Computed values

We ran DFT-PBEsol on cubic calcium chloride (space group Fm$\bar{3}$m, cubic) ([110]–[001] shear strain: +3.38%) and found that its static permittivity is 9.9. In experiments on unstrained CaCl2 (deformed rutile, Pnnm), the static permittivity is 10.5.